HSE06 predicts that tetragonal Y-Zn-Ga compound YZn2Ga2 [I4/mmm] (at a pressure of 1.5 GPa) has a volume of 18 Å³ per atom.